Simulation summary

With DFT-PBEsol, we obtain for the alpha-quartz silica (0001) surface (P3<sub>2</sub>21, no. 154) (d<sub>slab</sub> = 10.9 Å) a conduction band minimum below the vacuum level of 4.6 eV. Experimentally, SiO2 (amorphous) has an electron affinity of 0.9 eV (298 K).
Calculations on a 2D slab of hexagonal As<sub>2</sub>Si<sub>3</sub>O<sub>9</sub> (P6<sub>3</sub>/m, no. 176) (1 layer thick) with DFT (LDA) yield a conduction band minimum below the vacuum level of 1.5 eV.
Calculations on the (11-20) surface of Si2CGe (P63mc) (6.9 Å film) with optB88-vdW yield a conduction band minimum below the vacuum level of 4.0 eV.
Calculations on the rhombohedral InScO<sub>3</sub> (11-20) surface (R3c, no. 161) (d<sub>slab</sub> = 8.1 Å) with BLYP yield a conduction band minimum below the vacuum level of 4.1 eV.
With DFT-PBEsol, we obtain for the (100) surface of BaSrHf2O6 (I-42m) (5.8 Å film) a conduction band minimum below the vacuum level of 1.5 eV.
With PBEsol+D3(BJ), we obtain for a 2D slab of As<sub>2</sub>Sb<sub>2</sub>SeTe<sub>5</sub> (remark: doubtful) a conduction band minimum below the vacuum level of 4.3 eV.
Calculations on the monoclinic zirconium disulfide (010) surface (P2<sub>1</sub>/c, no. 14) (d<sub>slab</sub> = 9.5 Å) with DFT-PBEsol yield a conduction band minimum below the vacuum level of 3.4 eV.
Calculations on the rhombohedral Li<sub>2</sub>Na<sub>2</sub>TeSe (11-20) surface (R3m, no. 160) (d<sub>slab</sub> = 9.4 Å) with HSE06@PBE yield a conduction band minimum below the vacuum level of 2.0 eV.